DFT results

DFT-PBEsol run on coherently strained Fe on Zn(0001) (remark: the same calculation in r2SCAN+rVV10 missed its lab check on wetting) finished: energy per atom to add monolayer 1 from the unstrained bulk metal (negative if it wets) = 1.03 eV, energy per atom to add monolayer 2 from the unstrained bulk metal = 0.04 eV, energy per atom to add monolayer 3 from the unstrained bulk metal = 0.16 eV, change in surface energy from the first monolayer, against the bulk metal = 2.83 J/m², binding energy per atom of the first monolayer against free atoms (positive if bound) = 4.63 eV, energy per atom to bury the first monolayer under the substrate's top layer = -0.74 eV
r2SCAN+rVV10 run on wurtzite GaN with Zn on 16.7% of the cation sites and Si on 16.7% of the cation sites, stress-free, one quasi-random Ga32Zn8Si8N48 cell, uniform polarization reversal through the layered hexagonal structure (remark: not checked against measurements) finished: switching barrier = 483.8 meV per formula unit, energy of the reversed state relative to the start, with the dopants left in place = 1.9 meV per formula unit, spontaneous polarization (half the charge switched along c) = 137.2 μC/cm²
DFT-PBEsol run on isolated Cu adatom on 1 ML pseudomorphic Ru/Cu(111) (remark: the added element's arrangement is assumed) finished: distance to the nearest Ru atom (at the easiest hop's saddle) = 2.49 Å, height above the clean surface's outermost atom (at the easiest hop's saddle) = 1.97 Å, Bader charge (at the easiest hop's saddle) = 0.14 e, magnitude of its Hirshfeld spin moment (at the easiest hop's saddle) = 0.00 μB
PBEsol on HSE06 geometries run on diamond cubic silicon in Fd-3m, boron–zinc complex (B(Si)–Zn(Si)), charge 0, spin 1/2, about Cs symmetry, nucleus: Si with 4 Si at 2.36 to 2.37 Å, 3.81 Å from the atom with the most spin, mean of 2 alike, the lower in isotropic coupling's size of 2 such (remark: the ground state is unsure; probably depends on the cell's size) finished: net spin on the atom (in its Voronoi cell) = 0.016 electrons
ωB97M-V//PBE0-D3(BJ) run on gas-phase reaction Ga(iPr-amd) + H2O → Ga(OH) + HiPr-amd, iPr-amd: N,N'-diisopropylacetamidinato (remark: not checked against measurements) finished: reaction enthalpy at 298 K = -11.1 kJ/mol, Gibbs energy of reaction at 298 K and 1 bar = -15 kJ/mol, Gibbs energy of reaction at 500 K and 1 bar = -19 kJ/mol, Gibbs energy of reaction at 700 K and 1 bar = -24 kJ/mol
PW6B95-D3(BJ)//ωB97X-D3(BJ) run on gas-phase protolysis Pt(MeCp)(CH3)3 + HI → Pt(CH3)3I + MeCpH, MeCpH: 1-methylcyclopentadiene (remark: the same calculation in ωB97M-V missed its lab check on activation energies) finished: activation enthalpy at 298 K (from separated reactants, singlet path) = 53.9 kJ/mol
ωB97M-V//PBE0-D3(BJ) run on gas-phase reaction Ti(SiMe3)Cl3 → TiCl3 + SiMe3 (remark: not checked against measurements) finished: bond dissociation enthalpy at 298 K = 181.0 kJ/mol, Gibbs energy of reaction at 298 K and 1 bar = 128 kJ/mol, Gibbs energy of reaction at 500 K and 1 bar = 90 kJ/mol, Gibbs energy of reaction at 700 K and 1 bar = 52 kJ/mol
r2SCAN with spin–orbit coupling + a Boltzmann size-effect model run on orthorhombic Ni3Sb, averaged over crystallographic orientations, no grain boundaries, Fuchs-Sondheimer p = 0, b > a (remark: not checked against measurements; its bulk resistivity comes from a calculation that missed its lab check) finished: square-wire resistivity at 295 K (5 nm wide) = 30.7 μΩ cm, square-wire resistivity at 295 K (10 nm wide) = 21.2 μΩ cm, square-wire resistivity at 295 K (20 nm wide) = 16.5 μΩ cm, square-wire resistivity at 295 K (50 nm wide) = 13.9 μΩ cm
PBEsol on HSE06 geometries run on monoclinic IGZO in P2/m, fluorine–lithium complex (F(O)–Li(Zn)), Ga and Zn ordered in rows, charge +2, spin 1, on the O site with 3 In and 1 Zn at a mean 2.12 Å, about C1 symmetry, nucleus: In with 6 O at 2.14 to 2.23 Å, 4.56 Å from the atom with the most spin (remark: the isotropic part lacks core polarization) finished: isotropic ¹¹⁵In hyperfine coupling a = -20.9 MHz, axial ¹¹⁵In hyperfine coupling b (A∥ = a + 2b) = 0.35 MHz
PBEsol + Kubo-Greenwood run on ZrSi2 in Cmcm, randomly placed Zr vacancies, 2.9 per 100 lattice sites, or 9% of the Zr sites, atoms at rest, averaged over directions (remark: not checked against measurements) finished: residual resistivity = 122 μΩ cm, residual resistivity per defect concentration = 41 μΩ cm per % of sites
rev-vdW-DF2 run on CH3CHC adsorbed on Si-terminated C54-TiSi2(111) (remark: this method missed its lab check) finished: formation energy (against CH4(g) and H2(g)) = 2.77 eV
PBEsol on r2SCAN geometries run on cubic tantalum carbide in Fm-3m, ruthenium diffusion by exchange with a vacancy, substitutional on the Ta site, paired with V_Ta (remark: not checked against measurements) finished: solute-vacancy binding energy (positive if they attract) = 0.23 eV
rev-vdW-DF2 run on surface reaction Co(CO)4_ads → Co(CO)3_ads + CO_ads over Co(0001) (remark: this method missed its lab check; a ligand is bound by another atom than usual; it probably has a faster way to split; further bonds break past the saddle) finished: activation barrier from the adsorbed reactant = 0.24 eV
r2SCAN+rVV10 run on clean germanium (001) surface with a 2×1 reconstruction, reaction BH3(g) → BH2* + H* (dissociative adsorption) at the two atoms of one dimer (bare Ge and bare Ge), 2.56 nm² slab cell finished: B-Ge distance at the transition state (a bond that the reaction forms) = 2.02 Å, H-Ge distance at the transition state (a bond that the reaction forms) = 1.58 Å, B-H distance at the transition state (a bond that the reaction breaks) = 1.94 Å, lower bound on the transition state's imaginary frequency = 353 cm-1
HSE06 ΔSCF on r2SCAN geometries run on amorphous oxide with a metal composition of In:Ga:Zn = 10:1:1, In atom (with a share of the trapped electrons; neighbours O at 2.16, 2.17, 2.18, 2.23 and 2.33 Å; nearest metal In at 3.15 Å; 2.03 Å from the defect) at an O vacancy (charge 0; the missing O was bonded to 3 In; nearest metals In at 1.9 Å, In at 2.0 Å, In at 2.3 Å, In at 3.5 Å and In at 3.8 Å) (remark: not checked against measurements; a learned potential made the glass; it may ionize in a larger cell) finished: core-level In 3d binding-energy shift (relative to its element's mean in the defect-free film) = -0.47 eV
optB88-vdW//rev-vdW-DF2 run on the reaction Ir(CH2CHCH2)(CO)3* → Ir(CH2CHCH2)(CO)2* + CO* on Si-terminated IrSi(011) (axes b < a < c) (remark: this method puts whole depositions too far uphill) finished: reaction energy (each species adsorbed separately) = -0.65 eV
r2SCAN+rVV10//rev-vdW-DF2 run on formation of MoCl4* and HCl* from MoCl5* and H* on Si-terminated MoSi2(10-11) (hexagonal phase) (remark: this method puts whole depositions too far uphill; the surface itself rearranges) finished: reaction energy (each species adsorbed separately) = 1.25 eV
r2SCAN+rVV10 run on amorphous Al2O3 with 7.2 F per nm², reaction Al(Me2amd)* + F* + H(Me2amd)(g) → Al(Me2amd)2* + HF(g) (Me2amd = N,N'-dimethylacetamidinate) at a top Al atom (originally bonded to 2 O and 2 F), 1.11 nm² cell (remark: not checked against measurements; crowded by its periodic images; one patch of a glass that a learned potential made; the surface is metastable, as it has a lower form) finished: reaction energy of the ligand's uptake = 0.57 eV
DFT-HSE06 run on wurtzite aluminum nitride in P63mc, silicon dopant on a nitrogen site, spin state with total moment 2 μB for defect charge +3 and 3 μB for defect charge +2 (remark: one charge is never the lowest (negative U); the spin is unsure) finished: mass-weighted displacement ΔQ between the charge states (+3/+2) = 5.67 amu^½ Å, largest displacement of an atom between the charge states (+3/+2) = 0.69 Å
harmonic transition-state theory on rev-vdW-DF2 run on the reaction AlHCl* → AlH* + Cl* on Al-terminated Al3Ti(110) (remark: this method missed its lab check on barriers) finished: log10 of the forward rate constant in s⁻¹ (200 °C) = 9.7, log10 of the forward rate constant in s⁻¹ (300 °C) = 10.3, log10 of the forward rate constant in s⁻¹ (400 °C) = 10.7, log10 of the backward rate constant in s⁻¹ (300 °C, per site at unit coverages) = 12.3
ωB97M(2) with measured sublimation enthalpies run on reaction Ir(cod)Cp(g) + 35/4 CH3OH(g) → Ir(s) + 35/4 CO(g) + 13 CH4(g), cod: 1,5-cyclooctadiene (remark: the same calculation in ωB97M-V missed its lab check) finished: reaction enthalpy at 298 K = -3.47 eV
DFT-HSE06 run on 4H-SiC in P63mc, Cl on C's site, 4H polytype, charge +2, spin 1/2, on the hexagonal site of C, about Cs symmetry, nucleus: Si with 4 C at 1.87 to 1.90 Å, 3.15 Å from the atom with the most spin, mean of 2 alike (remark: the isotropic part lacks core polarization) finished: isotropic ²⁹Si hyperfine coupling a = -20.5 MHz, axial ²⁹Si hyperfine coupling b (A∥ = a + 2b) = -1.40 MHz
rev-vdW-DF2//r2SCAN+rVV10 run on bare WC(0001), ending in W, etch step SF6(g) → 3 F (each on 1 W) + SF3 (near the surface, with no covalent bond to it), where the SF3 is held as a cation (SF6 breaking its S-F bond), lateral cell area of 0.88 nm² (remark: not checked against measurements) finished: adsorption energy before reaction (negative if bound) = -0.20 eV, reaction energy (from the separated reactants to the product) = -4.17 eV
scalar-relativistic r2SCAN run on Ti + Nb system (two neutral atoms in free space), lowest state found, E_int/V_nn, with V_nn the nuclear repulsion energy (remark: not checked against measurements; r2SCAN's free Ti atom has a configuration that isn't the lowest in CCSD(T)) finished: screening function (1.5 Å apart) = 0.000569, screening function (1.6 Å apart) = 0.000132, screening function (1.8 Å apart) = -0.000286, screening function (2 Å apart) = -0.000379